Calculated properties

Compound  Symmetry  Functional  Reciprocal of the direction-averaged inverse hole effective mass [m_e]  Isotropic shear modulus μ (Hill approximation) [GPa]  Polycrystalline Young's modulus (Hill) [GPa]  Stiffness matrix element C11 [GPa]  Stiffness matrix element C12 [GPa]
Sb2S2Se  R3m, rhombohedral  rev-vdW-DF2  0.882  24.11  59.73  95.71  26.89